Calculated properties

r²SCAN run on Ni4Ta2O9 (space group P-3c1, no. 165) finished: formation energy = -2.06 eV/atom
r²SCAN run on D024 HfPt3 finished: formation energy = -1.15 eV/atom; vs measured: formation enthalpy = -513 kJ/mol (298 K)
r²SCAN run on Lu2Hf2O7 (space group C2/m, no. 12) finished: formation energy = -3.72 eV/atom
r²SCAN run on AlGe (space group Pnnm) finished: formation energy = 0.04 eV/atom
r²SCAN+U+rVV10 run on Y3VO6 (space group R-3, no. 148) finished: formation energy = -3.60 eV/atom
r²SCAN run on LiTaTeO6 (space group R3, no. 146) finished: formation energy = -2.10 eV/atom
r²SCAN run on Ba2In2O5 (space group Ima2, no. 46) finished: formation energy = -2.32 eV/atom
r²SCAN run on InZr3N2 (space group P6_3/mmc, no. 194) finished: formation energy = -1.44 eV/atom
r²SCAN run on Tm3Os (space group Pnma, no. 62) finished: formation energy = -0.35 eV/atom
r²SCAN run on YRh3P (space group I4mm, no. 107) finished: formation energy = -0.98 eV/atom
r²SCAN+rVV10 run on AgMgGaSe3 (space group Cm, no. 8) finished: formation energy = -0.80 eV/atom
r²SCAN run on NbIn (space group P4/mmm, no. 123) finished: formation energy = -0.03 eV/atom
r²SCAN+rVV10 run on wurtzite AlN finished: formation energy = -1.68 eV/atom; vs measured: formation enthalpy = -318 kJ/mol (hexagonal, 298 K)
PBEsol run on LiY6Ni2 (space group Immm) finished: formation energy = -0.18 eV/atom
r²SCAN+rVV10 run on CuHg2BS4 (space group I-4) finished: formation energy = -0.32 eV/atom
r²SCAN+rVV10 run on NaSi (space group C2/c, no. 15) finished: formation energy = -0.06 eV/atom
r²SCAN run on CaMgAl3 (space group I-4m2) finished: formation energy = -0.20 eV/atom
rev-vdW-DF2 run on SbTe (space group P-3m1, no. 164) finished: formation energy = -0.10 eV/atom
r²SCAN run on Sc6ZrS8 (space group Fm-3m, no. 225) finished: formation energy = -2.12 eV/atom
r²SCAN run on CaEuTbNbO6 (space group P-1, no. 2) finished: formation energy = -3.37 eV/atom
r²SCAN run on K3Cu3As2 (space group R-3m) finished: formation energy = -0.39 eV/atom
r²SCANh run on AgAlSnS4 (space group I-4, no. 82) finished: formation energy = -0.73 eV/atom
r²SCAN run on BaPdGa (space group P2_13, no. 198) finished: formation energy = -0.70 eV/atom
HSE06 run on Sm2ScTaO7 (space group Imma, no. 74) finished: formation energy = -3.50 eV/atom